Formula	Space group	Method	Remark	Orientationally averaged effective hole mass (harmonic average) [m0]
Ag5FCl4	I4/mmm, #139	GFN1-xTB (tight binding)	doubtful	6.710